{"formula": "TiN(111) with 1 ML NH on the next N sites and adsorbed Cr(CO)6", "case": "molecular adsorbate, areal density 1.08 nm⁻²", "xc": "rev-vdW-DF2", "remark": "not checked against measurements; an idealized termination", "electronic adsorption energy ΔE_ads, exothermic negative [eV]": -0.33}
{"formula": "H-terminated Si(100)-(2×1), one H per dimer atom, with 1.7 HCl per nm² adsorbed", "case": "removal of one surface atom as SiH2(g), 1.18 nm² supercell", "xc": "r2SCAN+rVV10", "remark": "not checked against measurements; a rebuilt layer, which a real surface needn't reach; an upper bound", "removal energy of the most easily removed site found, with surface species providing any ligands [eV]": 4.83}
{"formula": "zinc-blende GaP", "sg": "F-43m", "case": "W on Ga's site, charge +1, 2 unpaired electrons, no free-carrier scattering", "xc": "PBEsol (partly with r2SCAN force constants) + T-matrix and Boltzmann transport", "remark": "the same calculation in r2SCAN missed its lab check on dopants that give free carriers; the defect's scattering is probably a little low; leaves out scattering by the defect's spin or reorientation; from a small supercell, whose images affect the defect strongly", "lattice heat conductivity for 1 × 10¹⁷ defects per cubic centimetre at 300 K [W/m·K]": 96.3, "κ_ph (T = 300 K, n_def = 1 × 10¹⁸ cm⁻³) [W/m·K]": 91.0, "phonon thermal conductivity at 300 K and a defect density of 1 × 10¹⁹ cm⁻³ [W/m·K]": 67.5, "κ_latt(300 K) at a defect concentration of 1×10²⁰ cm⁻³ [W/m·K]": 33.4, "phonon heat conductivity for 1 × 10²¹ defects per cubic centimeter at 300 K [W/m·K]": 12.9}
{"formula": "Ru(0001) with 8.9 F/nm² on the terrace", "case": "etch step *RuF4 + *F → RuF5(g) (the Ru is an adatom, and takes F from the terrace), 1.01 nm² supercell", "xc": "RPBE//r2SCAN+rVV10", "remark": "not checked against measurements; its electronic state is in doubt; the open-shell product is less sure", "negative of the adsorption energy of the gaseous product in its most stable adsorbed form found [eV]": 1.22}
{"formula": "amorphous InGaZnO4 of low density (5.24 g/cm³)", "case": "Zn atom (with a share of the trapped electrons; neighbours O at 2.03, 2.13 and 2.15 Å; nearest metal Ga at 2.51 Å; 1.64 Å from the defect) at an O vacancy holding one H (charge -1; as H on metal; the missing O was bonded to 1 Ga and 2 Zn; nearest metals Zn at 1.6 Å, Ga at 1.7 Å, Zn at 2.1 Å, Zn at 2.8 Å and Zn at 3.7 Å)", "xc": "r2SCAN", "remark": "such values missed their lab check; a learned potential made the glass; it may ionize in a larger cell; metals trap two of the electrons, and in HSE06 such forms are almost never as stable as charge +1", "electric quadrupole interaction constant C_Q(⁶⁷Zn) [MHz]": -21.1, "electric field gradient asymmetry parameter": 0.81}
{"formula": "amorphous InGaO_x (In/Ga = 1/5)", "case": "O atom (neighbours Ga at 1.93 Å (which has 4 O), Ga at 2.17 Å (6 O), In at 2.19 Å (6 O), In at 2.36 Å (6 O); 2.62 Å from the defect) at an O vacancy holding two H (charge +1; as H2; the missing O was bonded to 3 Ga; nearest metals Ga at 2.2 Å, Ga at 2.2 Å, Ga at 2.5 Å, In at 3.5 Å and Ga at 3.7 Å)", "xc": "HSE06 on r2SCAN geometries", "remark": "not checked against measurements; a learned potential made the glass; it may ionize in a larger cell; this form is never the stable one in HSE06", "isotropic component of the ¹⁷O hyperfine tensor [MHz]": -44.8, "¹⁷O HFC tensor principal value of least magnitude [MHz]": -36.4, "¹⁷O hyperfine coupling A_yy (intermediate-magnitude principal value) [MHz]": -36.6, "¹⁷O hyperfine tensor eigenvalue of greatest magnitude [MHz]": -61.2}
{"formula": "gas-phase reaction HfCp2Cl2 → HfCpCl2 + Cp", "xc": "PBE0-D3(BJ)", "remark": "not checked against measurements", "bond dissociation enthalpy at 298 K [kJ mol⁻¹]": 374.1, "ΔS of reaction at T = 298 K and p = 1 bar [J/(mol K)]": 222}
{"formula": "gaseous Cu(guan)", "case": "guan: N,N'-diisopropyl-2-dimethylamidoguanidinato", "xc": "PBE0-D3(BJ)", "μ [D]": 0.66, "E(HOMO) [eV]": -5.20, "theoretical HOMO–LUMO gap [eV]": 3.71, "zero-point vibrational energy [kJ mol⁻¹]": 758.3, "absolute entropy at 298 K (standard state) [J/(mol K)]": 540, "harmonic frequency of the mode with the highest IR intensity [cm-1]": 1508}
{"formula": "SbOBr⁻ formation by electron attachment to gas-phase SbOBr2 with loss of a neutral bromine atom", "xc": "CCSD(T)//ωB97X-D3(BJ)", "remark": "not checked against measurements", "0 K thermochemical limit for the reaction [eV]": -0.95}
{"formula": "α-cristobalite SiO2(101) with 4.9 single silanols per nm²", "case": "Cl atom (bonded to Zn; accepting an H bond from O; one of 2 alike) of intact adsorbed ZnCl2, coverage 0.61 per nm²", "xc": "r2SCAN+rVV10", "interatomic distance between bonded Cl and Zn atoms [angstrom]": 2.16, "hydrogen-bond distance to the H of the donor O–H group [angstrom]": 2.14, "vertical offset Δz from the highest non-H atom of the pre-adsorption surface [angstrom]": 1.7}
{"formula": "M-phase (P21/c) HfO2 (111) film with 5 layers of metal ions and vacuum on both sides", "case": "2 O replaced by 2 F apiece on each surface per 49 Å² cell", "xc": "r2SCAN+rVV10", "remark": "not checked against measurements", "average bond length d_avg in cation layer 1 from the surface (mean of both sides of the slab) [angstrom]": 2.090, "average bond length d_avg in cation layer 2 from the surface (mean of both sides of the slab) [angstrom]": 2.123, "average bond length d_avg in cation layer 3 from the surface (mean of both sides of the slab) [angstrom]": 2.126}
{"formula": "gaseous CHCl", "case": "name: chloromethylene", "xc": "r2SCAN-D4//ωB97X-D3(BJ)", "remark": "not checked against measurements; a ground state's spin is unsure", "EA_vert [eV]": 0.98}